silver aluminum telluride, film with its surfaces parallel to the (010) planes, approximately 9 Å thick, {110} in cubic notation, with selenium replacing the outermost tellurium
functional: HSE
calculated minimum vertical band gap: 1.898 eV